An O atom (bonded to 2 In and 2 Zn; 2.87 Å from the defect) at an O vacancy with one H 2.6 Å away (charge -1; as H on metal; the missing O was bonded to 3 In and 1 Zn; the metals nearest to the vacant site are Ga at 1.7 Å, In at 1.7 Å, In at 2.5 Å, In at 2.9 Å and Zn at 3.2 Å) in amorphous oxide with a metal composition of In:Ga:Zn = 4:1:1 was studied in HSE06 on r2SCAN geometries (remark: such values missed their lab check; a learned potential made the glass; metals trap two of the electrons, and in HSE06 such forms are almost never as stable as charge +1), where its ¹⁷O NMR quadrupolar coupling parameter C_Q equals 2.53 MHz.